Within r²SCAN-D4//ωB97X-D3(BJ), the gas-phase ligand-exchange reaction InF3 + Si2H6 → InHF2 + SiH3SiH2F (remark: not checked against measurements) is found to have an enthalpy barrier at 298 K with respect to the free reactants on the singlet potential energy surface of -17.2 kJ mol⁻¹.

H3PO4-mediated Si–N bond scission in the SiCN model cluster Si(CH2SiH3)(OH)2-NHSiH3 in water (3 additional explicit water molecules, 1 M etchant, associative mechanism) was studied in PBE0-D3(BJ)/SMD//B3LYP-D4 (remark: this method missed its lab check), where its Gibbs free energy of the reactant complex relative to the separated reactants at 25 °C equals 11.5 kJ mol⁻¹, its ΔG of TS1 for Si-O bond formation at 25 °C with respect to the separate reactants equals 37.0 kJ mol⁻¹, its free energy of the adduct intermediate relative to the isolated reactants at 25 °C equals 16.1 kJ mol⁻¹, its Gibbs free energy change ΔG on going from the separated reactants to the second TS (Si–N scission) at 25 °C equals 14.0 kJ mol⁻¹ and its G_rel of the product complex (25 °C, reference: infinitely separated reactants) equals -42.4 kJ mol⁻¹.

SiH3OC(CH3)(CHC(CH3)(O))* → acac* + SiH3* on the Si-terminated PtSi(011) surface (b < a < c) (acac: acetylacetonate) was studied in optB88-vdW//rev-vdW-DF2 (remark: the same calculation in rev-vdW-DF2 missed its lab check; the saddle is mainly another motion than the bond's breaking), where its apparent activation barrier, referenced to the gas-phase reactant equals -1.49 eV.

Within r²SCAN-D4//PBE0-D3(BJ), gaseous WOF4 (10 Pa partial pressure, N2 buffer gas at 100 Pa) (remark: not checked against measurements) is found to have an equilibrium monomer fraction at 100 °C (log10, fraction of formula units) of 0.0, an equilibrium monomer fraction at 200 °C (log10, fraction of formula units) of 0.0, an equilibrium monomer fraction at 300 °C (log10, fraction of formula units) of 0.0 and an equilibrium monomer fraction at 400 °C (log10, fraction of formula units) of 0.0.

Within r²SCAN+rVV10, a shorted MFM capacitor with a Pca21 Hf0.5Zr0.5O2(001) ferroelectric layer and LaNiO3(001) electrodes (LaO termination) (8 cation planes thick, ordered alloy, cubic perovskite LaNiO3 strained to fit the film, abrupt single-domain model, polarization counted from cubic fluorite, at the interface that the polarization points toward) (remark: not checked against measurements; the electrode is strained by up to 6.2%; an electrode reconstructed) is found to have a vertical distance between the outermost film cations and the electrode's surface plane of 1.92 angstrom, an out-of-plane buckling of the electrode's atomic layer adjacent to the film of 1.39 angstrom, an areal charge density σ of the nearer electrode half from Bader analysis of -1.62 e/nm², a mean Bader charge on the outermost oxygen atoms of the film of -1.35 e and a maximum height of the film's O atoms above its outermost cation plane of 0.88 angstrom.

An O atom (bonded to 3 In and 1 Zn; to 2 In and 2 Zn without the defect; 2.70 Å from the defect) at interstitial H (charge -1; as a hydroxyl; nearest metals Zn at 2.3 Å, Zn at 2.4 Å, In at 2.7 Å, In at 2.7 Å and In at 3.1 Å) in a-InGaZnO (In:Ga:Zn = 5:1:6) was studied in r2SCAN (remark: such values missed their lab check; a learned potential made the glass; metals trap two of the electrons, and in HSE06 such forms are almost never as stable as charge +1; includes a lasting rearrangement of the glass), where its ¹⁷O quadrupolar coupling constant C_Q equals 2.06 MHz and its EFG tensor asymmetry equals 0.81.

An O atom (neighbours Ga at 1.82 Å (which has 3 O), Ga at 1.87 Å (4 O), Ga at 1.98 Å (4 O); 2.84 Å from the defect) at an O vacancy holding one H (charge +1; as H on metal; the missing O was bonded to 2 Ga and 1 Zn; nearest metals Ga at 2.0 Å, Ga at 2.0 Å, Zn at 2.9 Å, Ga at 3.2 Å and Ga at 3.3 Å) in a-InGaZnO (In:Ga:Zn = 1:3:2) was studied in LAK on r²SCAN geometries (remark: such values missed their lab check; a learned potential made the glass), where its ¹⁷O quadrupolar coupling constant C_Q equals 4.76 MHz and its EFG tensor asymmetry equals 0.41.

A freestanding 0.47-nm-thick (10-10)-oriented thin film of Os (space group P6_3/mmc) (4 atomic layers, both surfaces Os-terminated and cleaved 0.79 Å above the next layer, T = 300 K, transport along [0001]) was studied in PBEsol + non-self-consistent spin-orbit coupling on rescaled r²SCAN geometries (remark: not checked against measurements), where its ballistic conductance divided by width (G_b/W) equals 7.16 G₀/nm, its area-normalized ballistic conductance equals 1.17 ×10¹⁵ S/m², its ballistic conductance per area normalized to the bulk value equals 0.842 and its σ/σ_bulk in the constant relaxation time approximation with τ = τ_bulk equals 0.488.

the aqueous speciation reaction [Hf(OH)4(H2O)2] + C3H6O3 = [Hf(C3H4O3)(OH)2(H2O)3] + H2O (ligand, in any protonation state: L-lactate) was studied in r²SCAN-D4/SMD//B3LYP-D4 with 12 explicit outer waters (remark: not checked against measurements, and ωB97M-V/SMD's mean absolute error on binding constants is 1.8 log units), where its logarithm of the equilibrium constant (log_10 K) at 25 °C equals 8.9.

an isolated pair of neutral Kr and In atoms (lowest electronic state found, relative to the separate atoms) was studied in scalar-relativistic Hartree-Fock (remark: not checked against measurements), where its interatomic potential at 0.3 Å equals 10517.7 eV, its interatomic potential at 0.35 Å equals 7159.8 eV, its interatomic potential at 0.4 Å equals 5067.0 eV, its interatomic potential at 0.45 Å equals 3567.2 eV, its interatomic potential at 0.5 Å equals 2584.8 eV and its interatomic potential at 0.6 Å equals 1473.6 eV.

the aqueous cleavage of the Ga-O bond of Ga(OH)2(H2O)-OIn(OH)2(H2O) (a cluster model of an oxide of In, Ga, Zn or Sn, such as IGZO or ITO) by H2O2 (keeping its O-O bond) (3 additional explicit water molecules, 1 M etchant, pathway in which the metal first binds the incoming group) was studied in ωB97M-V/C-PCM//B3LYP-D4 (remark: this method missed its lab check; the metal has fewer neighbors than in many solids, so may react far more easily than its film; the metal may hold too few waters; ωB97M-V's barriers on metals are below measured ones; forms with a further bridge, which can be much lower, were left out), where its ΔG‡ at 25 °C (maximum rise in G from the reactants or any prior minimum) equals 42.9 kJ mol⁻¹ and its log₁₀(k_TST/s⁻¹) per bond (25 °C, [etchant] = 1 M) equals 5.3.

A Ga atom (bonded to 4 O; 1.95 Å from the defect) at an O vacancy (charge +2; the missing O was bonded to 2 Ga and 1 Zn; nearest metals Ga at 1.9 Å, Ga at 2.0 Å, Zn at 2.7 Å, Zn at 2.8 Å and Zn at 3.2 Å) in a-InGaZnO4 cooled at a rate of 3 × 10¹² K/s was studied in r2SCAN (remark: such values missed their lab check; a learned potential made the glass), where its ⁷¹Ga quadrupole coupling constant (C_Q) equals 16.8 MHz and its EFG tensor asymmetry equals 0.46.

dissociative electron attachment to gas-phase FeO yielding O⁻ and Fe was studied in CCSD(T)//ωB97X-D3(BJ) (remark: not checked against measurements; some of this molecule's thresholds have a large triples correction), where its E_th (thermochemical, 0 K) equals 2.67 eV.

the gas-phase dissociative ionization e⁻ + ZnEt2(py) → ZnEt(py) + C2H5⁺ + 2 e⁻ (py: pyridine) was studied in ωB97M-V//ωB97X-D3(BJ) (remark: not checked against measurements), where its E_th (thermochemical, 0 K) equals 10.75 eV.

Al(CH3)3 on Al-terminated RuAl(100) with 6.5 preadsorbed CH3 per nm² (periodic surface cell of 1.07 square nanometres) was studied in rev-vdW-DF2 (remark: this method missed its lab check on clean surfaces), where its ΔE_ads (negative for stable adsorption) equals -0.49 eV.

interfacial Re at coincident Mo(110)/3C-SiC(111) (Si-terminated) (most compressed Mo site substituted (one solute per 0.84 nm²), 6:5 commensurate cells, misorientation 19.5°, SiC strains 2.3% and 0.2%) was studied in r2SCAN (remark: not checked against measurements; an idealized interface, with no sites tried inside the SiC), where its dopant or impurity segregation energy, bulk Mo substitutional site as zero (negative if trapped) equals -0.20 eV.

Within rev-vdW-DF2, the reaction SiCl4* → SiCl3* + Cl* on Si-terminated tetragonal MoSi2(112) precovered with 12.1 O per nm² (1.24 nm² cell) (remark: this method missed its lab check on clean surfaces' barriers; the surface itself rearranges; the layer rearranges into a lower form than its reference; the layer has a lower arrangement that the search missed; may include a further rebuilding of the surface) is found to have a reverse activation energy relative to the separately adsorbed products of 1.77 eV.

the aqueous equilibrium [Co(C3H2O4)(H2O)4] ⇌ [Co(C3H2O4)(OH)(H2O)3]⁻ + H⁺ (ligand, in any protonation state: malonate) was studied in ωB97M-V/SMD//B3LYP-D4 with 12 explicit outer waters (remark: this method missed its lab check; the method's mean absolute error on like measurements is 1.6 log units), where its acid dissociation constant (pKa) at 25 °C equals 9.3 and its standard Gibbs free energy of reaction at 25 °C equals 53.2 kJ mol⁻¹.

Within RPBE//rev-vdW-DF2, SiH3N(C(CH3)(NCH(CH3)2))(CH(CH3)2)* → iPr-amd* + SiH3* on the Si-terminated NiSi2(111) surface (iPr-amd: N,N'-diisopropylacetamidinate) is found to have an apparent activation barrier, referenced to the gas-phase reactant of 1.56 eV.

MoO2Cl2 adsorbed on a full inhibitor layer of butanoic acid (bound by nPrCOOH + OH* → C4H7O2* + H2O; 3.4 per nm²), less one molecule per cell, on amorphous SiO2 with 4.1×10¹⁴ OH/cm² (1.45 nm² periodic slab model) was studied in HSE06-D3(BJ)//r²SCAN+rVV10 (remark: not checked against measurements; one patch of a glass that a learned potential made; the slab has a lower form), where its non-dissociative adsorption energy (negative if bound) equals -0.80 eV.

Within ωB97X-D3(BJ), gaseous CF3CHF (name: 1,2,2,2-tetrafluoroethyl radical) is found to have a CH group Hirshfeld spin population of 0.74 and a Hirshfeld atomic spin population of the C with no bonded H neighbors of 0.07.

the silylation channel of the gas-phase Al(C2H5)3 + Si2H6 reaction leading to Al(C2H5)2(SiH3) + SiH3CH2CH3 was studied in ωB97X-D3(BJ), where its ΔS‡ (298 K, 1 bar, singlet path, vs. separated reactants) equals -188.6 J/(mol K) and its ZPE correction to the singlet barrier height measured from the isolated reactants equals 13.8 kJ mol⁻¹.

S at the coincidence interface of Rh(111) with Si-terminated 3C-SiC(111) (substituting for Rh 2.6 Å from the interface plane, one solute atom per 0.75 nm², matched at 4:3 surface cells, rotated by 30°, SiC strained by 0.7% and 0.7%) was studied in r2SCAN (remark: not checked against measurements; an idealized interface, with no sites tried inside the SiC), where its dopant or impurity segregation energy, bulk Rh substitutional site as zero (negative if trapped) equals -0.72 eV.

Mn_i in cubic diamond (C) (lowest-energy state along the hop path) was studied in HSE06 (remark: a doubtful electronic state; the same calculation in r2SCAN missed its lab check), where its defect relaxation volume in charge state +1 at E_F = E_VBM equals 14.9 Å3 and its relaxation volume ΔV_rel of the +1 charge state, Fermi energy at the conduction band edge equals 15.8 Å3.

Within HSE06 on r²SCAN geometries, an O atom (bonded to 1 Ga and 2 Zn; 2.92 Å from the defect) at an O vacancy holding one H (charge -1; as H on metal; the missing O was bonded to 2 Ga and 1 Zn; nearest metals Ga at 1.6 Å, Ga at 1.7 Å, Zn at 2.1 Å, Zn at 2.6 Å and Zn at 3.5 Å) in amorphous gallium-zinc oxide (1:2 Ga:Zn) (remark: such values missed their lab check; a learned potential made the glass; metals trap two of the electrons, and in HSE06 such forms are almost never as stable as charge +1) is found to have a ¹⁷O quadrupolar coupling constant C_Q of 5.61 MHz.

near-interfacial nitrogen vacancy in the Al2O3/GaN(0001) system (0.9 Å into GaN from interface 2, N-polarity (000-1) face of GaN touching Al2O3, 1 bonds to Al and 3 to Ga) was studied in r2SCAN (remark: one site in one model; not converged with the cell's size; the same calculation in HSE06 missed its lab check), where its Fermi level position above the GaN VBM where the stable charge state changes between +3 and +1 equals 0.21 eV.

Within LC-ωPBE-D3(BJ)/SMD//B3LYP-D4, Si–O bond cleavage by HF in the low-k organosilicate cluster model Si(OSiH3)(CH3)2-OSiH3 in aqueous solution (3 additional explicit water molecules, 1 M etchant, associative mechanism) (remark: this method missed its lab check; the change with temperature is unreliable) is found to have a log₁₀(k_TST/s⁻¹) per bond (80 °C, [etchant] = 1 M) of -2.2.

Ni_Al in CuAl (space group C2/m) (Al sublattice 4i, first neighbor Cu, first-neighbor distance 2.50 Å, cell choice β = 125°) was studied in PBEsol + defect scattering theory (remark: not checked against measurements), where its average residual resistivity per at.% over crystal directions, dilute limit equals 7.93 μΩ cm per at.%.

Be_Al in ordered Ga0.125Al0.875N (space group Cm) (ordered alloy, Wyckoff position 4b, coordinated by 4 N at an average distance of 1.89 Å) was studied in DD-RSH-CAM, where its nearest-neighbor Be-N distance (charge state 0) equals 1.70 angstrom, its distance of the Be atom from the lattice site, charge 0 equals 0.45 angstrom, its nearest-neighbor Be-N distance (charge state -1) equals 1.81 angstrom and its distance of the Be atom from the lattice site, charge -1 equals 0.02 angstrom.

Within r2SCAN, fluorine trapped by the silicon vacancy in Ni3Si (space group Pm-3m) (F coordinated by 12 Ni) (remark: it has a very soft mode at the vacancy, so its vibrations are rough) is found to have a ħω_min of the three F normal modes (frozen host) of 3 meV, a second-lowest of the three local vibrational mode energies of F (host atoms fixed) of 3 meV and a highest of the three localised-mode energies of fluorine (frozen host) of 3 meV.

Within r²SCAN+rVV10 on rescaled r²SCAN geometries, interstitial Cl in Pt (space group Fm-3m) (under 1 bar each of HCl and H2, if no compound forms) (remark: not checked against measurements; run without spin, though r2SCAN would give the crystal moments; the small cell strains the interstitial, raising its energy) is found to have a log₁₀ c_eq (dissolved Cl atoms per host atom, T = 100 °C) of -89.5, a log₁₀ c_eq (dissolved Cl atoms per host atom, T = 400 °C) of -52.0 and a log₁₀ c_eq (dissolved Cl atoms per host atom, T = 800 °C) of -34.5.

a-Si3N4 with mixed NH2/NH termination (restructured, 1.7 NH2 groups/nm² exchanged for Cl) (in-plane supercell area: 1.16 nm2) was studied in r²SCAN+rVV10 (remark: from a provisional projection; one patch of a glass that a learned potential made), where its bond-averaged Cl-Si ICOHP for added Cl atoms with Si coordination number 1 equals -6.75 eV and its mean Cl-Si bond order (ICOBI) for added Cl bonded to 1 Si equals 0.77.